Formula	Symmetry	System	Theory	Remark	Result	experiment
alpha-BiF₃	-	-	DFT (LDA)	-	lowest optical phonon frequency at Γ (imaginary shown as negative) -128.7 cm^-1	-
ordered Hg₀.₅Cd₀.₅Se	P3m1	at 1 GPa	PBEsol+D3(BJ)	-	lowest optical phonon frequency at Γ (imaginary shown as negative) 16.85 cm^-1	-
SrAs₂O₆	P3̄1m	-	DFT-PBE	-	lowest optical phonon frequency at Γ (imaginary shown as negative) 120.6 cm^-1	-
Cs₂TaVS₆	Fm3̄m	-	PET-OMAD-S (machine-learned potential)	-	lowest optical phonon frequency at Γ (imaginary shown as negative) 74.65 cm^-1	-
SnGe₆Pb	Pm	-	GFN1-xTB (tight binding)	-	lowest optical phonon frequency at Γ (imaginary shown as negative) 19.29 cm^-1	-
6H-Ba₄Ta₂O₉	P6₃/m	+2.4% biaxial strain in the (0001) plane, other dimensions held	DFT-PBEsol	-	lowest optical phonon frequency at Γ (imaginary shown as negative) 34.59 cm^-1	-
SiAl₇	P4/mmm	-	PET-OMat-S (machine-learned potential)	-	lowest optical phonon frequency at Γ (imaginary shown as negative) 97.05 cm^-1	-
Re	P63/mmc	-	DFT-PBEsol	-	lowest optical phonon frequency at Γ (imaginary shown as negative) 86.51 cm^-1	-
ScVSi₂S₂	P4mm	-	SevenNet-l3i5 (machine-learned potential)	-	lowest optical phonon frequency at Γ (imaginary shown as negative) 99.20 cm^-1	-
2H-Ag	-	-	SCC-DFTB (tight binding)	-	lowest optical phonon frequency at Γ (imaginary shown as negative) 39.52 cm^-1	-
Ta₄GeC₃	P4̄3m	-	MACE-MPA-0 (machine-learned potential)	-	lowest optical phonon frequency at Γ (imaginary shown as negative) 48.79 cm^-1	-
TiSiC2	R3m	+1% uniaxial strain along [0001]	DFT-PBE	-	lowest optical phonon frequency at Γ (imaginary shown as negative) 168.8 cm^-1	-
BiRuO₃	R3c	-	MACE-MPA-0 (machine-learned potential)	-	lowest optical phonon frequency at Γ (imaginary shown as negative) 89.57 cm^-1	-
WMoS6	Pmma	-	PET-OMAD-S (machine-learned potential)	doubtful: it relaxed to a cell whose proportions differ from the given one's by over 8%	lowest optical phonon frequency at Γ (imaginary shown as negative) -94.76 cm^-1	-
LiTiCo₆C₂	P4/mmm	-	MACE-MPA-0 (machine-learned potential)	-	lowest optical phonon frequency at Γ (imaginary shown as negative) 77.58 cm^-1	-
HfTi₈	Amm2	-	PET-MAD-S 1.6 (machine-learned potential)	-	lowest optical phonon frequency at Γ (imaginary shown as negative) 69.51 cm^-1	-
FePtNi₆	Fm3̄m	-	DFT-PBEsol	-	lowest optical phonon frequency at Γ (imaginary shown as negative) 109.8 cm^-1	-
Cu₃CTe	Amm2	-	PET-OMat-S (machine-learned potential)	doubtful	lowest optical phonon frequency at Γ (imaginary shown as negative) -65.58 cm^-1	-
In2Al3AsSb4	Imm2	-	MACE-MPA-0 (machine-learned potential)	-	lowest optical phonon frequency at Γ (imaginary shown as negative) 39.29 cm^-1	-
ordered Cd₀.₅Zn₀.₅Te	R3m	-	PET-MAD-S 1.6 (machine-learned potential)	-	lowest optical phonon frequency at Γ (imaginary shown as negative) 38.17 cm^-1	-
BeCdNCl	P3m1	at 5 GPa	PET-OMAD-S (machine-learned potential)	-	lowest optical phonon frequency at Γ (imaginary shown as negative) 89.97 cm^-1	-
TiMo₃N₄	P2/m	-	MACE-MPA-0 (machine-learned potential)	-	lowest optical phonon frequency at Γ (imaginary shown as negative) 50.94 cm^-1	-
Rb₂PtC₂	P3̄m1	on the lattice of Cs2PtC2	DFT-PBE	-	lowest optical phonon frequency at Γ (imaginary shown as negative) 28.49 cm^-1	-
monoclinic KO₃Cl	P2₁/m	-	DFT-PBEsol	-	lowest optical phonon frequency at Γ (imaginary shown as negative) 52.80 cm^-1; average electronic part of the relative permittivity 2.314; mean long-wavelength refractive index 1.521	refractive index = 1.409 (monoclinic, at 589 nm, lower of two listed indices)
Mg3SbBi	P3m1	-	PBE+D3(BJ)	-	lowest optical phonon frequency at Γ (imaginary shown as negative) 66.90 cm^-1	-
BeZn₄S₅	I4̄m2	-	PET-OMAD-S (machine-learned potential)	-	lowest optical phonon frequency at Γ (imaginary shown as negative) 71.90 cm^-1	-
MgGeO₃	C2/m	-	DFT-PBE	-	lowest optical phonon frequency at Γ (imaginary shown as negative) 102.8 cm^-1	-
ordered Hg₀.₄Cd₀.₆S₀.₈Se₀.₂	R3m	-	Stillinger-Weber (force field)	-	lowest optical phonon frequency at Γ (imaginary shown as negative) 38.47 cm^-1	-
InB₃N₃P	Pmm2	-	MACE-MPA-0+D3(BJ) (machine-learned potential)	-	lowest optical phonon frequency at Γ (imaginary shown as negative) -140.6 cm^-1	-
ScInSi₂O₇	C2	-	DFT-PBE	-	lowest optical phonon frequency at Γ (imaginary shown as negative) 124.7 cm^-1	-
NaHS	P21/m	+3.6% shear strain between [001] and [010]	PET-MAD-S 1.6+D3(BJ) (machine-learned potential)	-	lowest optical phonon frequency at Γ (imaginary shown as negative) 83.07 cm^-1	-
cubic KNbO₃	-	on the lattice of AgNbO3	DFT-PBEsol	-	lowest optical phonon frequency at Γ (imaginary shown as negative) -156.1 cm^-1	-